First-principles data

(100) silicon substrate, originally bare with buckled dimers in a p(2×2) pattern, that has taken up 1.7 × 10¹⁴ F atoms cm⁻², recoil ejection of F from the surface, outermost F atom with 1 F-Si bond to the surface, 6.785 eV recoil along the outward surface normal, 1.18 nm² cell, 0 K, single trajectory
functional: r2SCAN molecular dynamics
atomic-sphere magnetic moment of the F at t = 6.78 fs: 0.00 μ_B
atomic-sphere magnetic moment of the F at t = 14.93 fs: 0.00 μ_B
atomic-sphere magnetic moment of the F at t = 23.28 fs: 0.00 μ_B
atomic-sphere magnetic moment of the F at t = 35.69 fs: 0.44 μ_B
atomic-sphere magnetic moment of the F at t = 50.7 fs: 0.50 μ_B
atomic-sphere magnetic moment of the F at t = 67.66 fs: 0.53 μ_B